{"compound": "clean ruthenium (0001) surface", "system": "tetrakis(dimethylamido)titanium adsorbed on a full inhibitor layer of acetylacetone (enol) (bound by Hacac → C5H7O2* + ½ H2; 2.5 per nm²), in-plane cell area 1.57 nm²", "method": "optB88-vdW//r²SCAN+rVV10", "remark": "not checked against measurements", "molecular E_ads, negative for exothermic adsorption [eV]": -1.12}
{"compound": "TiN (100), bare", "system": "MoOCl4 adsorbed on a full inhibitor layer of acetic acid (bound by AcOH → C2H3O2* + ½ H2; 5.6 per nm²), in-plane cell area 1.78 nm²", "method": "optB88-vdW//r²SCAN+rVV10", "remark": "not checked against measurements; the adsorbed precursor is ionized, so this holds only at about one per cell", "molecular E_ads, negative for exothermic adsorption [eV]": -1.98}
{"compound": "bare Cu(111)", "system": "HfCl4 adsorbed on a full inhibitor layer of hexanethiol (bound by HexSH → C6H13S* + ½ H2; 6.1 per nm²), less one molecule per cell,, 1.48 nm² cell", "method": "r²SCAN+rVV10", "remark": "not checked against measurements", "molecular E_ads, negative for exothermic adsorption [eV]": -0.49}
{"compound": "amorphous HfO2 with 6.7 OH/nm²", "system": "H2 adsorbed on a full inhibitor layer of bis(dimethylamino)dimethylsilane (bound by SiMe2(NMe2)2 + H* → SiC4H12N* + C2H7N; 1.7 per nm²), in-plane cell area 1.19 nm²", "method": "HSE06-D3(BJ)//r²SCAN+rVV10", "remark": "r2SCAN+rVV10 missed its lab check on layers' densities and losses; one patch of a glass that a learned potential made", "molecular E_ads, negative for exothermic adsorption [eV]": -0.08}
{"compound": "bare W(110)", "system": "MoO2Cl2 adsorbed, 1.13 nm² cell", "method": "r²SCAN+rVV10", "remark": "the adsorbed molecule has a nearly broken bond", "molecular E_ads, negative for exothermic adsorption [eV]": -5.16}
{"compound": "β-Si3N4(0001) surface with OH and NH densities of 6.0 and 6.0 nm⁻², respectively", "system": "tetrakis(dimethylamido)hafnium adsorbed on a full inhibitor layer of (dimethylamino)trimethylsilane (bound by SiMe3(NMe2) + H* → SiC3H9* + C2H7N; 2.0 per nm²), in-plane cell area 1.50 nm²", "method": "r²SCAN+rVV10", "remark": "not checked against measurements; the slab has a lower form", "molecular E_ads, negative for exothermic adsorption [eV]": -0.55}
{"compound": "TiO2 (amorphous, 4.1 OH/nm²) with the adsorbate from Ru(dmbd)(CO)3 → Ru(dmbd)(CO)2* + CO", "system": "H2 adsorbed, in-plane cell area 1.46 nm²", "method": "optB88-vdW//r²SCAN+rVV10", "remark": "not checked against measurements; one patch of a glass that a learned potential made", "molecular E_ads, negative for exothermic adsorption [eV]": -0.25}
{"compound": "hydroxylated m-ZrO2(-111) with 4.5 × 10¹⁴ bridging OH/cm²", "system": "MoO2Cl2 adsorbed on a full inhibitor layer of butanethiol (bound by BuSH + OH* → C4H9S* + H2O; 3.0 per nm²), less one molecule per cell,, in-plane cell area 1.33 nm²", "method": "HSE06-D3(BJ)//r²SCAN+rVV10", "remark": "not checked against measurements", "molecular E_ads, negative for exothermic adsorption [eV]": -2.61}